Simulation summary

low-density a-InGaZnO$_4$ (ρ = 5.53 g/cm³), Ga atom (with a share of the trapped electrons; neighbours O at 1.92, 1.92 and 1.96 Å; nearest metal Zn at 2.51 Å; 1.74 Å from the defect) at an O vacancy (charge 0; the missing O was bonded to 1 In, 2 Ga and 1 Zn; nearest metals Zn at 1.5 Å, Ga at 1.7 Å, Ga at 2.3 Å, In at 2.4 Å and Ga at 3.7 Å)
functional: HSE06 ΔSCF on r²SCAN geometries
remark: not checked against measurements; a learned potential made the glass
core-level Ga 2p binding-energy shift (relative to its element's mean in the defect-free film): -0.27 eV

Cl adatom on clean Cu(100), coverage 0.99 per nm²
functional: RPA@PBEsol//r²SCAN+rVV10
remark: not checked against measurements
adsorption energy (negative if bound): -3.27 eV

gas-phase dissociation GeMe3(OSiH3)⁺ → GeMe3 + SiH3O⁺ (rearranged)
functional: ωB97M-V//ωB97X-D3(BJ)
remark: not checked against measurements
dissociation energy at 0 K: 1.71 eV

reaction Ti(CH3CH(CH3)OH)(CH3CH(CH3)O)N* → Ti(CH3CH(CH3)O)N* + CH3CH(CH3)OH* on N/Ti-terminated TiN(100)
functional: harmonic transition-state theory on r²SCAN+rVV10//rev-vdW-DF2
remark: the same calculation in rev-vdW-DF2 missed its lab check on barriers
log10 of the forward rate constant in s⁻¹ (200 °C): 5.3
log10 of the forward rate constant in s⁻¹ (300 °C): 6.5
log10 of the forward rate constant in s⁻¹ (400 °C): 7.4

CH$_3$NH$_2$* → CH$_3$NH* + H* on Co(0001)
functional: r²SCAN+rVV10//rev-vdW-DF2
remark: not checked against measurements
reaction energy (each species adsorbed separately): -0.14 eV

alpha-AuSe (C2/m), r2SCAN structure, axes b < c < a
functional: HSE06 + Boltzmann transport with a constant mean free path
remark: not checked against measurements; without dispersion, so weakly bound layers or chains may lie too far apart; its Fermi surface is small, so slight doping could change this greatly
transverse orbital magnetoresistance Δρ/ρ (averaged over three axes, with field times mean free path at 100 T nm): 3.3 %
transverse orbital magnetoresistance Δρ/ρ (averaged over three axes, with field times mean free path at 1000 T nm): 210 %
longitudinal orbital magnetoresistance Δρ/ρ (averaged over three axes, with field times mean free path at 100 T nm): 0.17 %
longitudinal orbital magnetoresistance Δρ/ρ (averaged over three axes, with field times mean free path at 1000 T nm): 2.1 %

HfO$_2$ with the monoclinic P21/c structure and 25% cationic substitution by Sn, stress-free, one quasi-random Hf24Sn8O64 cell
functional: HSE06 on r²SCAN+rVV10 geometries
remark: not checked against measurements
highest filled level relative to the polar Pca21 phase's (aligned at the anions): 0.07 eV
lowest empty level relative to the polar Pca21 phase's (aligned at the anions): 0.05 eV

free-standing fluorite-type CeO$_2$ (Fm-3m) nanosheet with (100) faces and 6 cation layers, with 4 H2O taken up on each face per 29 Å² cell
functional: r²SCAN+rVV10
remark: the same calculation in HSE06 missed its lab check; some molecules are loosely bound and turn easily; sensitive to the arrangement of H; the k-mesh can miss a band edge
ionisation energy (from the bulk band edge, mean of both faces): 7.30 eV